4H-SiC (P63mc) doped with vanadium to 3.0×10²¹ cm⁻³ (6.25% of the silicon sites), periodic array of neutral dopants, site beside 4 C (quasi-cubic), at the undoped r2SCAN lattice, no spin-orbit coupling / LAK on r²SCAN geometries (remark: not checked against measurements) / vanadium character of the conduction band edge: 28 % / conduction band edge spin splitting (minority minus majority): -0.016 eV